DFT results

| Compound | System | Functional | Remark | Result |
|---|---|---|---|---|
| one Ir atom on free-standing pristine monolayer 1T-PtSe2 | at its deepest site | r2SCAN+rVV10 | a lower state that displaces an atom of the sheet isn't counted | distance from the sheet's mid-plane 0.46 Å; QTAIM charge of Ir 0.26 e; atomic moment of iridium by Hirshfeld analysis 0.10 μB; total spin moment of the cell 1 μB; d_min(Ir–Se) 2.35 Å; d_min(Ir–Pt) 2.55 Å |
| one gallium atom on an unsupported 1H-TaS₂ monolayer with a pair of sulfur vacancies stacked directly above one another in the two faces | where the adatom comes to rest | rev-vdW-DF2 | the same calculation in r2SCAN+rVV10 missed its lab check | distance from the sheet's mid-plane 2.24 Å |
| single Li atom on freestanding pristine hexagonal bilayer SiO₂ | where the adatom comes to rest | r2SCAN+rVV10 | this method missed its lab check | distance from the sheet's mid-plane 2.60 Å |
| single Cr atom on freestanding graphene containing a C monovacancy at 4% biaxial tension | where the adatom comes to rest | r2SCAN+rVV10 | this method missed its lab check | distance from the sheet's mid-plane 0.97 Å |
| one V atom on a perfect, vacancy-free 1T-SnS₂ ML sheet (freestanding) | where the adatom comes to rest | r2SCAN+rVV10 | this method missed its lab check | distance from the sheet's mid-plane 2.27 Å |
| one Al atom on suspended single-layer 1H-WS₂ containing one W vacancy | where the adatom comes to rest | r2SCAN+rVV10 | this method missed its lab check | distance from the sheet's mid-plane 0.01 Å |
| one In atom on suspended single-layer 1H-MoTe₂ containing one Mo vacancy | at the saddle point for penetration through the sheet | r2SCAN+rVV10 | - | distance from the sheet's mid-plane 3.25 Å; QTAIM charge of In 0.50 e; atomic moment of indium by Hirshfeld analysis 0.02 μB; total spin moment of the cell 1 μB; d_min(In–Te) 2.86 Å; energy required to deform the sheet 1.07 eV |
| one Bi adatom on free-standing 1L 1H-MoS₂ with one substitutional Nb (Nb_Mo) | at the saddle point for penetration through the sheet | r2SCAN+rVV10 | - | distance from the sheet's mid-plane 0.24 Å; QTAIM charge of Bi 0.71 e; atomic moment of bismuth by Hirshfeld analysis 0.00 μB; total spin moment of the cell 0 μB; d_min(Bi–S) 2.48 Å; d_min(Bi–Nb) 2.82 Å |